Computed values

Calculations on H_i in a-InGaZnO4 (quench rate 3 K/ps) (mean over sites) with HSE06 (relaxed in HSE06) (remark: a learned potential made the glass; not checked against measurements; the RPA puts such levels lower in energy; some of its traps are shallow in r2SCAN, and may ionise in a larger cell) yield a trap depth E_c − E_t (+/−) of -0.74 eV and an E_CBM − ε(+1/-1), with any energy-lowering hop made in each charge state of -0.73 eV. With GGA-PBEsol, we obtain for the band of the bend of OH bonded to Si (mixed with the Si-O stretch of OH bonded to Si; motion of the slab's own bonds; the higher in wavenumber of 2 such; one mode per cell) at the reacting site before the step O-H* + SiH2I2 → O-SiH2I* + HI on amorphous SiO2 with 4.1 OH per nm² (1.5 nm² cell) (remark: not checked against measurements; one small patch, and a learned potential made the glass; less sure, as it couples to atoms that were held) an integrated IR absorption intensity per cell, polarised along the surface normal of 76 km/mol. With transition-state theory on optB88-vdW//r²SCAN+rVV10, we obtain for the reaction RuCpEt(CO)2 → Ru(C5H5)Et(CO)* + CO (RuCpEt(CO)2 = dicarbonyl(cyclopentadienyl)(ethyl)ruthenium) on amorphous TiO2 film surface with an areal OH density of 4.1/nm² (1.46 nm² cell, gas at 10 Pa) (remark: r2SCAN+rVV10 missed its lab check on sticking probabilities; one patch of a glass that a learned potential made; with estimated vibrations) a log10 of the net rate per site in s⁻¹ at 150 °C, ignoring competing reactions of -12.6, a log10 of the net rate per site in s⁻¹ at 250 °C, ignoring competing reactions of -10.4, a log10 of the net rate per site in s⁻¹ at 350 °C, ignoring competing reactions of -9.0 and a log10 of the net rate per site in s⁻¹ at 450 °C, ignoring competing reactions of -7.9. With optB88-vdW//rev-vdW-DF2, we obtain for the reaction RuCl2(CO)3(g) + 3/2 O2(g) → Ru(s) + 3 CO2(g) + Cl2(g) (remark: this method missed its lab check, putting depositions too far uphill) an E_elec(products) − E_elec(reactants) of -5.48 eV, a Δ_rG at 200 °C, p_i = 1 bar for every gas of -6.04 eV, a Δ_rG at 300 °C, p_i = 1 bar for every gas of -6.17 eV and a Δ_rG at 400 °C, p_i = 1 bar for every gas of -6.29 eV. With transition-state theory with Eckart tunneling on PBE0-D3(BJ)//ωB97X-D3(BJ), we obtain for the gas-phase ligand exchange SiCl(CH3)3 + SiH3N(CH3)2 → Si(CH3)3(N(CH3)2) + SiH3Cl (remark: not checked against measurements) a log10 k at 100 °C (high-pressure limit, k in cm³ molecule⁻¹ s⁻¹) of -32.9, a log10 k at 200 °C (high-pressure limit, k in cm³ molecule⁻¹ s⁻¹) of -29.4, a log10 k at 300 °C (high-pressure limit, k in cm³ molecule⁻¹ s⁻¹) of -27.1 and a log10 k at 400 °C (high-pressure limit, k in cm³ molecule⁻¹ s⁻¹) of -25.5. Calculations on B on Ge's site at the Lomer edge dislocation in Ge (Fd-3m, no. 227) (Burgers vector 1/2⟨110⟩, line along ⟨110⟩, glide plane (001), core structure: 5/7 ring, one defect per 16.1 Å of line) with HSE06 on r²SCAN geometries (remark: not checked against measurements; an electronic state is unsure; the crystal between the cell's cores is strongly sheared) yield a most stable charge state at the dislocation core with the Fermi level 12% of the way up the gap of -1 e and an equilibrium charge state q in the bulk for E_F = E_VBM + 12% of E_g of -1 e. Calculations on an H atom (neighbours Zn at 1.58 Å (which has 3 O), Zn at 1.71 Å (4 O); nearest O at 2.51 and 2.73 Å) at an O vacancy holding one H (charge 0; as H on metal; the missing O was bonded to 1 Ga and 2 Zn; nearest metals Zn at 1.5 Å, Zn at 2.1 Å, Ga at 2.7 Å, Ga at 3.0 Å and Ga at 3.4 Å) in amorphous Ga-Zn oxide (Ga:Zn = 1:1) with HSE06 on r²SCAN geometries (remark: not checked against measurements; a learned potential made the glass; this form is never the stable one in HSE06) yield a Fermi contact term of the ¹H hyperfine interaction of 8.2 MHz, a smallest-magnitude eigenvalue of the ¹H hyperfine matrix of 7.0 MHz, a ¹H HFCC (intermediate-magnitude principal component) of 7.5 MHz and an A_max(¹H) (hyperfine principal value of largest magnitude) of 10.1 MHz. With r²SCAN-D4//ωB97X-D3(BJ), we obtain for the pre-reaction complex of the gas-phase oxidative addition Co(CO)3 + CH3CH2I → Co(C2H5)I(CO)3 (doublet) (remark: not checked against measurements) a relative enthalpy at 298 K (vs. separated reactants) of -78.2 kJ mol⁻¹. With rev-vdW-DF2//r²SCAN+rVV10, we obtain for HfCl4 adsorbed on a full inhibitor layer of pyridine (bound by pyridine → C5H4N* + ½ H2; 4.7 per nm²) on pristine Cu(111) (1.48 nm² cell) (remark: not checked against measurements) an energy change on adsorption of the intact molecule (negative if bound) of -0.34 eV. Calculations on gaseous MoF5(NCO) (name: pentafluoro(isocyanato)molybdenum) with r²SCAN-D4//ωB97X-D3(BJ) (remark: not checked against measurements; a structure keeps a stray imaginary mode) yield an electron affinity (adiabatic) of 3.76 eV and a first VDE of the corresponding monoanion of 3.95 eV. With r²SCAN, we obtain for interstitial H in amorphous In-Ga-Zn oxide (In:Ga:Zn = 3:2:1) (remark: a learned potential made the glass; not checked against measurements; the RPA puts such levels lower in energy; some of its traps are shallow in r2SCAN, and may ionise in a larger cell) a standard deviation among sites of the thermodynamic charge transition level (+1/-1) of 0.21 eV and a standard deviation over sites of the transition level ε(+1/-1), including any exothermic hop at each charge of 0.19 eV. Calculations on an O atom (bonded to 1 Ga and 3 Zn; 2.96 Å from the defect) at interstitial H (charge -1; as H on metal; nearest metals Zn at 1.7 Å, Zn at 1.7 Å, Zn at 2.8 Å, Ga at 2.8 Å and Zn at 3.1 Å) in amorphous Ga-Zn-O with Ga:Zn = 1:2 with r²SCAN (remark: not checked against measurements; a learned potential made the glass; usually not the lowest form at this charge; without the cell's charged background, about 0.2 eV higher per unit of positive charge; with the core hole its sign may differ) yield an initial-state contribution to the O 1s binding energy shift from the average over O atoms in the defect-free film of -0.26 eV and a defect-induced initial-state shift in the O 1s binding energy of the same atom of 0.02 eV. With HSE06-D3//r²SCAN+rVV10, we obtain for SiBr4 adsorbed on amorphous Al2O3 with 7.2 OH per nm² (coverage 0.90 per nm², reacted: split into SiOHBr3 (with OH from the surface, unbound) and Br (on Al), 1 Br-Si bond opened) (remark: not checked against measurements; one small patch, and a learned potential made the glass; the surface is metastable, as it has a lower form; other products may be lower) an energy change on reactive adsorption of the gas-phase molecule (negative if exothermic) of -1.88 eV. With optB88-vdW//rev-vdW-DF2, we obtain for I loss from SiFI3* to give SiFI2* and I* on the Si-terminated (10-11) facet of hexagonal-phase MoSi2 (remark: not checked against measurements; an adsorbate has partly split; the surface itself rearranges) a reaction energy at infinite separation of the adsorbed species of -1.30 eV. With PBEsol (partly with r²SCAN force constants) + T-matrix and Boltzmann transport, we obtain for a substitutional Er impurity at the C site in 4H-carborundum (4H polytype, quasi-cubic (k) C site, charge +2, 1 unpaired electron, Er relaxed off the site, no free-carrier scattering, 1e20 defects/cm³, averaged over directions) (remark: the same calculation in r2SCAN missed its lab check on dopants that give free carriers; the defect's scattering is probably a little low; leaves out scattering by the defect's spin or reorientation; from a small supercell, whose images affect the defect strongly) a lattice thermal conductivity at 300 K with defect scattering from force-constant changes only of 144 W/(m K). With CCSD(T)//PBE0-D3(BJ), we obtain for the gas-phase reaction RhCp(cod) + H2 → RhH(cod) + CpH (cod: 1,5-cyclooctadiene) (remark: not checked against measurements; the saddle lies below the separated products; oxidative addition wasn't searched) a one-step activation enthalpy at 298 K relative to the separated reactants of 165.3 kJ mol⁻¹. Calculations on a surface O atom (bonded to Hf, and to Hf of the adsorbate; accepting an H bond from O; level with the adsorbate-free surface's top heavy atom) beside the adsorbed product of the step O-Hf(NEtMe)3* → O-Hf(NEtMe)(NMeCHMe)* + HNEtMe (earlier: Hf(NEtMe)4 binds at O-H and loses NEtMe as HNEtMe) on hydroxylated monoclinic HfO2(-111), with 2.3 terminal OH and 2.3 bridging OH per nm² (coverage 0.76 per nm²) with PBEsol ΔSCF on r²SCAN+rVV10 geometries (remark: its lab check passed, but had no case like this; the product may have lower forms) yield an O 1s core ionization energy (relative to the vacuum level of the surface with no adsorbate, calibrated using one experimental peak) of 535.11 eV and an E_B(O 1s) − E_B(substrate O 1s) of -0.24 eV. Calculations on a surface Mo atom (bonded to 10 Mo, and to C of the adsorbate; level with the adsorbate-free surface's top heavy atom; one of 2 alike) beside the adsorbed product of the step ZnEt2 → ZnEt* + Et* on bare Mo(110) surface (coverage 0.89 per nm²) with PBEsol ΔSCF on r²SCAN+rVV10 geometries (remark: its lab check passed, but had no case like this; the product may have lower forms) yield a Mo 3d5/2 binding energy (referenced to the Fermi level, calibrated to one measured line) of 227.73 eV and an E_B(Mo 3d5/2) − E_B(substrate Mo 3d5/2) of -0.16 eV. Calculations on gaseous Rh(EtCp)(CO)2 (name: dicarbonyl(ethylcyclopentadienyl)rhodium) with ωB97M-V//ωB97X-D3(BJ) (remark: not checked against measurements) yield an ionisation energy (vertical) of 7.45 eV, an IE_ad of 7.08 eV, an electron affinity (adiabatic) of 0.42 eV and a first VDE of the corresponding monoanion of 1.25 eV. Calculations on hexafluorobutadiene adsorbed on Si(100)-(2×1), with one NH2 and one H on each dimer, and every NH2 on the same side of the row (coverage 0.85 per nm², intact) with ωB97M-V//r²SCAN+rVV10 (remark: not checked against measurements; at best metastable, as a reacted form is lower in r2SCAN+rVV10) yield an adsorption energy (negative if bound) of -0.45 eV. Calculations on the gas-phase reaction SiCl3(OiPr) → SiHCl3 + Me2CO with r²SCAN-D4//PBE0-D3(BJ) (remark: not checked against measurements) yield a single-step barrier height in enthalpy at 298 K of 271.3 kJ mol⁻¹. With GGA-PBEsol, we obtain for C14 Laves phase Na2Ba (r2SCAN structure) (remark: a lower, magnetic state may exist) a product of bulk resistivity and electron mean free path for current along a, with constant mean free path of 37.5 ×10⁻¹⁶ Ω m², a ρ₀λ product along c (constant mean free path approximation) of 46.6 ×10⁻¹⁶ Ω m² and a ρ·λ (constant-MFP model, with ρ taken as 3/Tr σ) of 40.1 ×10⁻¹⁶ Ω m². Calculations on a ferroelectric orthorhombic (Pca2_1) HfO2 (001) film sandwiched between short-circuited LaO-terminated LaNiO3(001) electrodes (8 cation planes thick, cubic perovskite LaNiO3 strained to fit the film, abrupt single-domain model, polarization counted from cubic fluorite, planes counted from the interface that the polarization points away from) with r²SCAN+rVV10 (remark: not checked against measurements; the electrode is strained by up to 6.6%; an electrode reconstructed) yield a cation ⟨q_Bader⟩ in cation layer 1 of 2.62 e, a cation ⟨q_Bader⟩ in cation layer 2 of 2.66 e, a cation ⟨q_Bader⟩ in cation layer 3 of 2.66 e, a cation ⟨q_Bader⟩ in cation layer 4 of 2.66 e, a cation ⟨q_Bader⟩ in cation layer 5 of 2.66 e and a cation ⟨q_Bader⟩ in cation layer 6 of 2.66 e. Calculations on a short-circuited metal-insulator-metal stack (metal: Mo(110), insulator: wurtzite Al0.67Sc0.33N(0001)) (8 cation planes thick, ordered alloy with zigzag chains of the rarer cation, bcc Mo strained to fit the film, abrupt single-domain model, with 1 N added for each outermost cation at its top interface, polarized toward the top interface) with LDA on r²SCAN+rVV10 geometries (remark: not checked against measurements) yield an out-of-plane E-field in the film (negative if depolarizing) of 5.0 MV/cm.